YMnAl intermetallic (Imma, no. 74), (121) surface plane by DFT (r2SCAN) => work function 3.48 eV
tantalum cobalt silicide Ta2Co3Si (P6_3/mmc, no. 194), (11-20) surface plane by DFT (r2SCAN) => work function 4.40 eV